PBEsol on r2SCAN+rVV10 geometries gives a free-standing (110) slab of zinc blende (F-43m) GaN, 10 cation layers thick (2×2 slab with HF adsorbed on both sides, 3 per 57 Å² on each, indexed to a 4.5 × 4.5 × 4.5 Å cell) (remark: not checked against measurements) a surface energy (mean of both faces, relative to the crystal and free HF at 0 K) of -0.09 J/m², an energy relative to the bulk wurtzite (P63mc) phase and free HF at 0 K of -4.6 meV per cation, an energy of the crystal that it was cut from relative to the bulk wurtzite (P63mc) phase of 11.9 meV per cation and an energy change from the bare film (per HF taken up, negative if favorable) of -2.420 eV.

RPBE on rescaled PBEsol geometries predicts that the (243) surface of titanium nitride (TiN) in Fm-3m, cubic (unreconstructed, vicinal to Ti-terminated (111), lowest-energy step-edge termination (PBEsol, midway chemical potentials), least-coordinated atom Ti with 3 neighbours, 1 excess N atom per period relative to bulk and terraces) (remark: not checked against measurements) has a surface energy (chemical potentials midway between the pure elements' limits) of 2.71 J/m².